Task: estimate the PBE result for the (11-20) surface of TlBiSeTe [R3m] (6.5 Å film).
Answer: electron affinity χ 3.96 eV

Task: estimate the HSE06@PBE result for a (1 0 0)-oriented surface of orthorhombic CdBa₂As₂ [Cmc2₁] (slab thickness = 9.1 Å).
Answer: electron affinity χ 2.69 eV

Q: What does rev-vdW-DF2 give for a 2D sheet of rhombohedral Ag₂ReCl₆ [R3̄] (1L)?
A: The electron affinity χ is 5.74 eV.

Q: What does LDA give for a (0 1 0)-oriented surface of monoclinic ZnCd₂STe₂ [Cm] (slab thickness = 8.8 Å)?
A: The electron affinity χ is 4.32 eV.

Q: What does LDA give for a (1 0 0)-oriented surface of orthorhombic Si₂CN₄ [Aea2] (slab thickness = 13.8 Å)?
A: The electron affinity χ is 3.21 eV.

Task: estimate the PBE result for a 2D sheet of bismuth(III) iodide.
Answer: electron affinity χ 4.03 eV

Task: estimate the revPBE result for a (112̄0)-oriented surface of trigonal ordered In₀.₅Ga₀.₅P [P3m1] (slab thickness = 8.1 Å).
Answer: electron affinity χ 3.63 eV

Q: What does LDA give for a (112̄0)-oriented surface of R8 germanium (H-passivated thin film, t = 7.5 Å)?
A: The electron affinity χ is 3.39 eV.

Q: What does r2SCAN give for the (10-10) surface of Cu2InAlO4 [P-3m1] (5.3 Å film)?
A: The electron affinity χ is 4.07 eV.

Task: estimate the PBEsol result for the (010) surface of Cu2ClBr [Pmc21] (19.9 Å film).
Answer: electron affinity χ 4.25 eV

Q: What does PBE+D3(BJ) give for a 2D sheet of trigonal ZrSSe [P3m1] (5-layer-thick film)?
A: The electron affinity χ is 5.28 eV.

Q: What does PBE+D3 give for a (0 1 0)-oriented surface of orthorhombic AlGa₂P₃ [Imm2] (slab thickness = 11.7 Å)?
A: The electron affinity χ is 4.30 eV.

In the lab, CdSe (P63mc) shows an electron affinity of 4.95 eV (approximate value).
Task: estimate the PBE result for a (1 1 0)-oriented surface of zinc-blende cadmium(II) selenide (slab thickness = 6.6 Å).
Answer: electron affinity χ 4.21 eV

Task: estimate the PBEsol+D3 result for a (0 1 0)-oriented surface of orthorhombic InLiF₄ [Pbcn] (slab thickness = 17.6 Å).
Answer: electron affinity χ 6.22 eV

Task: estimate the HSE06@PBE result for a (0 1 0)-oriented surface of orthorhombic yttrium orthoniobate [Imm2] (slab thickness = 9.9 Å).
Answer: electron affinity χ 2.71 eV

In the lab, TiO2 (rutile, P42/mnm) shows an electron affinity of 3.9 eV (approximate).
Q: What does PBEsol give for a (112̄0)-oriented surface of hexagonal titanium(IV) oxide [P6₂22] (slab thickness = 6.7 Å)?
A: The electron affinity χ is 4.12 eV.

Task: estimate the rSCAN result for a 2D sheet of monoclinic ordered Hf₀.₅Ti₀.₅NCl [P2₁/m] (1L).
Answer: electron affinity χ 5.22 eV

Task: estimate the PBEsol result for a (112̄0)-oriented surface of trigonal ordered Cd₀.₅Hg₀.₅Se₀.₂₅Te₀.₇₅ [P3m1] (slab thickness = 11.3 Å).
Answer: electron affinity χ 4.42 eV

Q: What does PBE give for a (0 1 0)-oriented surface of monoclinic TaBiBa₂O₆ [C2/m] (slab thickness = 6.1 Å)?
A: The electron affinity χ is 2.28 eV.

Q: What does HSE06 give for a (112̄0)-oriented surface of ferroelectric lithium metatantalate [R3c] (slab thickness = 10.3 Å)?
A: The electron affinity χ is 2.93 eV.

Q: What does r2SCAN give for a (1 1 0)-oriented surface of zinc-blende boron monophosphide (slab thickness = 11.2 Å)?
A: The electron affinity χ is 5.27 eV.

Task: estimate the LDA result for a (112̄0) surface slab of InBP₂ (approximately 7 Å thick, indexed in the ordered unit cell, with Sb on the outermost P sites).
Answer: electron affinity χ 4.53 eV

Q: What does PBEsol give for a 2D sheet of Sn₃SSe₅ (remark: doubtful)?
A: The electron affinity χ is 5.27 eV.

Q: What does PBEsol give for a (1 0 0)-oriented surface of orthorhombic ordered Ga₀.₅Al₀.₅N [Pmn2₁] (slab thickness = 4.7 Å)?
A: The electron affinity χ is 3.88 eV.